Task: estimate the HSE03+SOC result for LaTaPO (P4/nmm, tetragonal).
Answer: lowest q = 0 optical phonon frequency ν_opt (minus sign if imaginary) 55.31 cm^-1